mTASK gives monoclinic Ac4 H4 S1 Se2 Te1 (C2/m) a hole eff. mass (directional harmonic avg.) of 1.540 m₀. r2SCAN meta-GGA gives a neutral vanadium-site vacancy (v_V) in hexagonal N5 Nb3 V2 (P6̄m2) (40-atom cell) an average outward relaxation of the first-neighbor shell around the defect of 0.107 Å and a maximum atomic displacement in the host lattice of 0.146 Å. HSE06 hybrid DFT predicts that H on the O site (HO) (5-fold site) in tetragonal O5 Si1 Sr3 (P4/ncc) (1 in 20) has a lattice parameter a of 7.060 Å, a unit-cell edge length c of 10.84 Å, an average distance from the dopant site to its 5 nearest neighbors of 2.543 Å and a per-atom volume change ΔV/V0 of 1.615 %. PET-MAD-S 1.6 (machine-learned potential) gives trigonal Ba4 Bi4 Ga1 In3 (P3m1) a ΘD (elastic) of 146.9 K. DFT-LDA predicts that Ni3AgSn2Bi (Cm) has a near-Fermi-level density of states (DOS, window half-width ≈ 0.2 eV) of 0.558 states/eV per atom. HSE06 hybrid DFT predicts that Pd substituting for Ca in Ca2Al2O5 (Ima2) (25% Pd) has a lattice parameter a of 14.06 Å, a lattice parameter b of 5.435 Å, a unit-cell edge length c of 5.275 Å, an average distance from the dopant site to its 7 nearest neighbors of 2.385 Å and a per-atom volume change ΔV/V0 of -0.739 %. HISS predicts that triclinic S7 Se1 V2 W2 (P1) has a maximum local spin moment of 1.238 μ_B. GGA-PBEsol predicts that orthorhombic Au5 Ba2 Pt5 (Pmmm) has a near-Fermi-level density of states (DOS, window half-width ≈ 0.4 eV) of 0.475 states/eV per atom, a VRH shear modulus G of 55.91 GPa, an E_VRH of 148.0 GPa and a ν_VRH of 0.323.